Calculated properties

## TiCpCl3 adsorbed on Al-terminated γ-TiAl(110)
detailed balance with unit sticking on r2SCAN+rVV10//rev-vdW-DF2 results
remark: the same calculation in rev-vdW-DF2 missed its lab check on binding energies; the energy of spin polarization is rev-vdW-DF2's; the slab's lower magnetic state isn't used
log10 k_des(200 °C) in s⁻¹: 7.8
log10 k_des(300 °C) in s⁻¹: 9.3
log10 k_des(400 °C) in s⁻¹: 10.3

## gas-phase dissociation GeH3(iPr) → GeH3 + iPr
B2GP-PLYP-D3(BJ)//ωB97X-D3(BJ) results
remark: not checked against measurements
BDE at 0 K: 3.03 eV